Simulation summary

KNaPdS2 in Cmc21, (010) facet, 22.0 Å film by DFT-LDA → ionization potential 3.8 eV
BaFeCoP2 in I-4m2 by r²SCAN → calculated E_gap 0.0 eV